compound & symmetry & theory & c44 [GPa] & polycrystalline Poisson's ratio ν (Hill average) & polycrystalline longitudinal sound velocity [km/s] & transverse acoustic velocity vT in polycrystalline form [km/s] & Debye temperature from elastic constants [K] \\
\hline
AlCuRh₂ & P4/mmm, No. 123 & MACE-MPA-0 (machine-learned potential) & 124.3 & 0.294 & 5.791 & 3.130 & 438.3 \\